DFT results

Calculations on the reaction SiCl2(g) + H* → SiHCl2* (insertion in a surface bond) at a surface C atom at a step's edge on H-covered 4H-SiC(0001) with bilayer steps (2.62 nm² cell) with HSE06-D3(BJ)//r2SCAN+rVV10 (remark: not checked against measurements) yield an adsorption energy of the reactant before it reacts (negative values mean binding) of -0.64 eV and a ΔE_rxn from the separated reactants to the product of -1.53 eV. Calculations on the etch step (*N)2(*NH)GeF + HCl(g) → (*N)2GeClF···*NH2 (HCl adding across the Ge-N back bond (to *NH); Ge in place of the reacting Si atom) on β-Si₃N₄(0001) with a mixed termination of 6.0 NH₂ nm⁻² and 6.0 NH nm⁻² (periodic slab with a lateral area of 1.50 nm²) with HSE06-D3(BJ)//r2SCAN+rVV10 (remark: not checked against measurements; a proton is already shared or passed in the adsorbed state) yield a ΔE_ads prior to reaction (< 0 when bound) of -1.06 eV. Calculations on the reaction O-GaMe2* + H → O-GaMe(CH2)* + H2 (hydrogen abstraction by a radical; following O-H* + GaMe3 → O-GaMe2* + CH4; the grafted Ga is bonded to one O and one OH of the surface) on α-cristobalite SiO₂(101) surface with 4.9 single silanol groups/nm² (periodic cell with a 1.63 nm² cross section) with HSE06-D3(BJ)//r2SCAN+rVV10 (remark: not checked against measurements; no other adsorption site was searched) yield a ΔE_ads of the pre-reaction complex (negative when bound) of 0.00 eV. With rev-vdW-DF2//r2SCAN+rVV10, we obtain for the reaction PH3(g) → PH2* + H* (dissociative adsorption) at the two atoms of one dimer (bare Si and bare Si) on clean Si(001)-2×1, with one As atom just under the site (2.36 nm² cell) (remark: not checked against measurements) an adsorption energy of the reactant before it reacts (negative values mean binding) of -1.10 eV and a ΔE_rxn from the separated reactants to the product of -1.97 eV. With RPBE//r2SCAN+rVV10, we obtain for the reaction Sb(CH3)3(g) → Sb(CH3)2* + CH3* (dissociative adsorption; Sb(CH3)2 goes to the In atom and CH3 to the P atom) at the two atoms of one dimer (bare In and bare P) on clean mixed-dimer InP(001)-(2×4) surface (2.77 nm² slab cell) (remark: not checked against measurements) an adsorption energy of the reactant before it reacts (negative values mean binding) of -0.24 eV and a ΔE_rxn from the separated reactants to the product of -0.56 eV. Calculations on the reaction SiH2Cl2(g) → SiH2Cl* + Cl* (dissociative adsorption; the two halves go to the two atoms of one dimer) at whichever two nearby dimer atoms give the lowest path (bare Si and bare Si) on clean Si-terminated Ge(001)-(2×1) (2.56 nm² slab cell) with r2SCAN+rVV10 (remark: not checked against measurements) yield an adsorption energy of the reactant before it reacts (negative values mean binding) of -0.42 eV, a ΔE_rxn from the separated reactants to the product of -2.33 eV and a reaction energy relative to the separated reactants, product at the best site found of -2.40 eV. Calculations on the ligand transfer O* + SiF4 → O-SiF3* + F*, which hands F to a top Ga atom (originally bonded to 3 O) on bare β-Ga2O3(010) (1.37 nm² cell) with rev-vdW-DF2//r2SCAN+rVV10 (remark: not checked against measurements; the surface is metastable, as it has a lower form) yield a ΔE_ads before reaction (negative if bound) of -1.59 eV, a ΔE from the separated reactants to the product of -1.74 eV and a reaction energy relative to the separated reactants, at the most favorable site found of -2.15 eV. With RPBE//r2SCAN+rVV10, we obtain for the reaction AlCl3(g) + NH2* → NH(AlCl2)* + HCl(g) (exchange with a surface group; the two bonds swap partners) at a surface Ga atom on H-terminated GaN(0001) apart from the reaction site (0.75 ML H coverage, H on an adjacent Ga, 1.05 nm² surface cell) (remark: not checked against measurements; the surface rearranged as it relaxed) an adsorption energy of the reactant before it reacts (negative values mean binding) of -1.56 eV, a reaction energy from separated reactants to separated products of 0.29 eV, an energy of reaction from isolated reactants to adsorbed products, before any product desorbs of 0.34 eV and a desorption energy of the gas-phase product of -0.05 eV. With rev-vdW-DF2//r2SCAN+rVV10, we obtain for the reaction SiH3CH3(g) → SiH2CH3* + H* (dissociative adsorption) at the two atoms of one dimer (bare Si and bare Si) on clean Si(001)-2×1 at an in-plane strain of −3.0% (2.22 nm² slab cell) (remark: not checked against measurements) an adsorption energy of the reactant before it reacts (negative values mean binding) of -0.52 eV and a ΔE_rxn from the separated reactants to the product of -2.07 eV. With HSE06-D3(BJ)//r2SCAN+rVV10, we obtain for the reaction SiMe3(NMe2) → SiMe3* + NMe2* (dissociative adsorption) on clean ZnO(101̄0) (wurtzite) (1.34 nm² slab cell) (remark: not checked against measurements) an adsorption energy of the reactant before it reacts (negative values mean binding) of -1.65 eV and a reaction energy relative to the separated reactants, product at the best site found of -1.69 eV. Calculations on the reaction Al(CH3)3(g) + H* → Al(CH3)2* + CH4(g) (exchange with a surface group; the molecule's C atom bonds to the surface group's H atom, and the rest of the molecule stays on the surface) at a surface N adatom on 2×2-reconstructed AlN(0001) surface with N adatoms and H coverage (1.00 nm² slab cell) with r2SCAN+rVV10 (remark: not checked against measurements) yield an adsorption energy of the reactant before it reacts (negative values mean binding) of -1.81 eV, a reaction energy from separated reactants to separated products of -1.36 eV, an energy of reaction from isolated reactants to adsorbed products, before any product desorbs of -1.56 eV and a desorption energy of the gas-phase product of 0.20 eV. With ωB97M-V//r2SCAN+rVV10, we obtain for the ligand transfer F* + Hacac → acac* + HF, which hands acac to the added Al atom (originally bonded to 5 F) on α-AlF₃(011̄2) with one extra AlF₃ formula unit (lateral cell area of 1.92 nm²) (remark: not checked against measurements) a ΔE_ads before reaction (negative if bound) of -2.29 eV, a reaction energy from the separated reactants to the separated products of -0.76 eV, an energy of reaction from the isolated reactants to the adsorbed products, without desorption of -1.50 eV, a desorption energy of the volatile product of 0.75 eV and a net reaction energy including product desorption, relative to the separated reactants, for the lowest-energy surface form found of -0.93 eV. Calculations on the reaction H2O(g) → OH* + H* (dissociative adsorption) at the two atoms of one dimer (bare Ge and bare Ge) on otherwise H-covered Ge(001)-2×1 (2.56 nm² cell) with rev-vdW-DF2//r2SCAN+rVV10 (remark: not checked against measurements) yield an adsorption energy of the reactant before it reacts (negative values mean binding) of -0.48 eV and a ΔE_rxn from the separated reactants to the product of -1.02 eV. Calculations on the reaction O-H* + Hf(MeCp)2Me(OMe) → O-Hf(MeCp)2Me* + MeOH (first ligand exchange) on hydroxylated monoclinic HfO2(-111), with 2.3 terminal OH and 2.3 bridging OH per nm² (1.31 nm² cell) with rev-vdW-DF2//r2SCAN+rVV10 (remark: not checked against measurements) yield an adsorption energy of the reactant before it reacts (negative values mean binding) of -1.08 eV, a reaction energy from separated reactants to separated products of -0.68 eV, an energy of reaction from isolated reactants to adsorbed products, before any product desorbs of -0.87 eV and a desorption energy of the gas-phase product of 0.19 eV. Calculations on the etch step *Al + *OH + HCl(g) → *Al-Cl + H2O(g) (HCl turning OH into H2O; once the site has reacted with 1 HCl) on adsorbate-free α-Al₂O₃(0001) (lateral cell area of 1.37 nm²) with ωB97M-V//r2SCAN+rVV10 (remark: not checked against measurements) yield a ΔE_ads before reaction (negative if bound) of -0.82 eV, a reaction energy from the separated reactants to the separated products of 0.70 eV, an energy of reaction from the isolated reactants to the adsorbed products, without desorption of -0.84 eV and a desorption energy of the volatile product of 1.54 eV. Calculations on the etch step HBr(g) → Br (on 1 Zn) + H (on 1 S) (HBr splitting its H-Br bond, starting over Zn and S) on bare zinc-blende ZnS(110) (lateral cell area of 1.22 nm²) with rev-vdW-DF2//r2SCAN+rVV10 (remark: not checked against measurements) yield a ΔE_ads before reaction (negative if bound) of -0.35 eV and a ΔE from the separated reactants to the product of -0.59 eV.